Formula	Space group	System	Functional	Remark	Principal ²⁷Al hyperfine value (smallest in size) [MHz]	Principal ²⁷Al hyperfine value (middle in size) [MHz]	Principal ²⁷Al hyperfine value (largest in size) [MHz]
wurtzite AlN	P63mc	B on Al's site next to Mg on Al's site, charge +1, spin 1, about Cs symmetry, nucleus: Al with 4 N at 1.87 to 1.91 Å, 6.03 Å from the atom with the most spin	hybrid DFT (HSE06)	the isotropic part lacks core polarization	-11.6	-13.8	-14.3